ScAgSTe (space group Pmm2, #25) / SCAN / formation energy per atom -1.06 eV atom⁻¹